DFT results

At the HSE06 on r2SCAN geometries level, an O atom (bonded to 2 In and 1 Ga; 2.72 Å from the defect) at an O vacancy holding two H (charge +2; as one H on metal and a hydroxyl; the missing O was bonded to 2 In and 2 Ga; nearest metals Ga at 1.8 Å, Ga at 1.9 Å, In at 2.7 Å, In at 3.2 Å and Ga at 3.5 Å) in amorphous InGaO_x (In/Ga = 2/1) (remark: such values missed their lab check; a learned potential made the glass; includes a lasting rearrangement of the glass) shows an oxygen-17 quadrupolar coupling C_Q of 5.50 MHz.

According to LAK on r2SCAN geometries, InAlP2 (P-4m2) with Cd on 12.5% of the In sites (1.4×10²¹ cm⁻³) (ordered alloy, periodic array of neutral dopants, at the undoped r2SCAN lattice, no spin-orbit coupling) (remark: the same calculation in HSE06 missed its lab check) has a c-axis optical mass m*<sub>opt</sub> (undoped host, rigid bands, same hole concentration) of 0.758 m_e and an optical effective mass perpendicular to the c axis of the undoped host in the rigid-band approximation at the same hole concentration of 0.720 m_e.

According to r²SCAN, an O atom (bonded to 1 In, 1 Ga and 2 Zn; 3.94 Å from the defect) at interstitial H (charge +1; as a hydroxyl; nearest metals In at 2.4 Å, Zn at 2.4 Å, Zn at 2.5 Å, Zn at 2.6 Å and Zn at 2.7 Å) in amorphous In-Ga-Zn oxide (In:Ga:Zn = 2:1:3) (remark: such values missed their lab check; a learned potential made the glass) has an oxygen-17 quadrupolar coupling C_Q of 1.19 MHz and a η<sub>Q</sub> of 0.66.

At the HSE level, the Mg-Mg pair (Mg<sub>B</sub>–Mg<sub>B</sub>) in BN (F-43m) (charge 0, spin 1, about C2v symmetry, nucleus: N with 3 B at 1.51 to 1.53 Å and 1 Mg at 1.84 Å, 2.75 Å from the atom with the most spin, mean of 2 alike) (remark: probably depends on the cell's size) shows a p-orbital spin population in the atom's PAW sphere of 0.099 electrons.